Calculated properties

Task: estimate the r²SCAN result for BaPbO3 (Imma).
Answer: reaction energy for O$_2$ evolution 2.23 eV per molecule and mass loss as O$_2$ in the first decomposition step 1.4 %